Simulation summary

gaseous HfO, name: hafnium monoxide by PBE0-D3(BJ)//ωB97X-D3(BJ) (remark: includes a large, rough spin-orbit shift) -> adiabatic electron affinity (EA_a) 0.70 eV
clean (110) surface of molybdenum, band of the antisymmetric C-H stretch of CH3 bonded to three Mo (one mode per cell) at the reacting site after the step OMe* → O* + CH3* (earlier: OMe is adsorbed alone), cell area 1.1 nm² by r2SCAN+rVV10 (remark: not checked against measurements; the product may have lower forms) -> infrared intensity I⊥ (per cell, field perpendicular to the surface plane) 0.0 km/mol
NH2/NH-terminated β-Si3N4(10-10) (4.5 NH2/nm², 4.5 NH/nm²), etch step (*N)3Si(NH2) + HCl(g) → (*N)3SiCl + NH3(g) (HCl replacing NH2), 1.32 nm² surface cell by transition-state theory on HSE06-D3(BJ)//r2SCAN+rVV10 with a CCSD(T) cluster correction (remark: r2SCAN+rVV10 missed its lab check on barriers; a higher saddle may lie on the way; a lower path may exist; a proton is already shared or passed in the adsorbed state; the saddle covers only a later part of the step) -> log10(k/s⁻¹) for barrier crossing from the adsorbed state at 25 °C -12.2, log10(k/s⁻¹) for barrier crossing from the adsorbed state at 250 °C -1.6, log10(k/s⁻¹) for barrier crossing from the adsorbed state at 600 °C 4.1
3C-SiC in F-43m, Au on Si's site, 3C polytype, charge +1, spin 1, about C1 symmetry, nucleus: C with 3 Si at 1.86 to 1.89 Å and 1 Au at 2.11 Å, 3.46 Å from the atom with the most spin by r2SCAN on HSE06 geometries (remark: the ground state is unsure) -> atomic spin population (Voronoi partitioning) 0.319 electrons
Ge(100)-(2×1):H,SH with one of each on every dimer and all SH along the same edge of the row, F atom (in F5W; bonded to W; F-W 1.88 Å; one of 4 alike) of the adsorbed product of the step S-H* + WF6 → S-WF5* + HF, areal coverage of 0.78 per square nanometer by r2SCAN+rVV10 (remark: the product may have lower forms) -> height h above the top non-H atom of the adsorbate-free slab -0.7 Å
fluorinated m-ZrO2(-111), F areal density 18.0 × 10¹⁴ cm⁻², top Zr atom (originally bonded to 6 F; already out on the surface, 6.4 Å from its lattice site) carrying 3 CF3COO (the surface has 3 F fewer), on a reconstructed surface, cell area 1.33 nm² by r2SCAN+rVV10 (remark: includes a rearrangement of the surface; the surface has many rebuilt forms, and lower ones may exist; the surface is metastable, as it has a lower form) -> net Bader charge on the Zr atom 2.85 e, net Bader charge of all ligands -2.12 e, Δz of the Zr atom (positive outward) -0.39 Å, length of the shortest bond between Zr and a surface atom 2.19 Å, remaining back-bond count of the Zr atom to the surface 2
dissociation of Al(Me-amd)(C2H5)* into Al(C2H5)* and Me-amd* on NiAl(100) with Al termination, Me-amd: N,N'-dimethylacetamidinate by harmonic transition-state theory on optB88-vdW//rev-vdW-DF2 (remark: the same calculation in rev-vdW-DF2 missed its lab check on barriers) -> base-10 logarithm of the forward reaction rate constant in s⁻¹ at 200 °C 4.8, base-10 logarithm of the forward reaction rate constant in s⁻¹ at 300 °C 6.4, base-10 logarithm of the forward reaction rate constant in s⁻¹ at 400 °C 7.6, log10 of the reverse reaction rate per site in s⁻¹ at unit coverages and 300 °C 4.4
gas-phase reaction Ta(N(CH3)2)5 + SiH3OH → Ta(N(CH3)2)4(OSiH3) + HN(CH3)2, second reactant: a molecular model of a lone silanol, in its smallest model; surface modeled: silica by PBE0-D3(BJ)//ωB97X-D3(BJ) (remark: not checked against measurements) -> enthalpy change of the reaction at 298 K -80.9 kJ/mol
chlorinated α-Al2O3(0001) with 5.1 terminal Cl/nm² and 5.1 bridging OH/nm², reaction O-H* + SiH(NMe2)3 → O-SiH(NMe2)2* + HNMe2 (first ligand exchange), 1.37 nm² surface cell by r2SCAN+rVV10 (remark: not checked against measurements) -> E_ads before reaction (negative = bound) -0.47 eV, reaction energy from separated reactants to separated products 0.99 eV, best-site reaction energy including product desorption, from separated reactants to separated products (best of the sites found) -0.09 eV, reaction energy excluding product desorption (separated reactants to adsorbed products) 0.54 eV, energy needed to release the adsorbed product into the gas phase 0.45 eV
reaction Al(acac)Cl2* → AlCl2* + acac* on Al/Cu-terminated θ-CuAl2(101), acac: acetylacetonate by r2SCAN+rVV10//rev-vdW-DF2 (remark: the same calculation in rev-vdW-DF2 missed its lab check; DFT didn't follow the whole path; the top lies below the separated reactants or products) -> ETS − EIS, with the adsorbed reactant as initial state 0.33 eV, apparent activation energy relative to the gas-phase reactant -0.89 eV
clean C54-TiSi2(001), O atom (in C6MoO5; bonded to C, and to Ti of the surface) of reacted Mo(CO)6 (split into C6MoO5 (on Si and Ti) and O (on Si and Ti)), areal coverage of 0.64 per square nanometer by r2SCAN ΔSCF on r2SCAN+rVV10 geometries (remark: its lab check passed, but had no case like this; the thin slab distorts; the surface is metastable, as it has a lower form; other products may be lower) -> O 1s BE (vs. EF, one-point calibration to experiment) 533.16 eV
gaseous Sn(OEt)4, name: tetraethoxotin by G0W0@ωB97X-D3(BJ)//ωB97X-D3(BJ) (remark: not checked against measurements) -> vertical ionization energy from occupied level 14 (counted from the HOMO, degenerate levels as one) 17.2 eV, vertical ionization energy from occupied level 15 (counted from the HOMO, degenerate levels as one) 20.2 eV, vertical ionization energy from occupied level 16 (counted from the HOMO, degenerate levels as one) 20.7 eV, vertical ionization energy from occupied level 17 (counted from the HOMO, degenerate levels as one) 23.9 eV, vertical ionization energy from occupied level 18 (counted from the HOMO, degenerate levels as one) 30.2 eV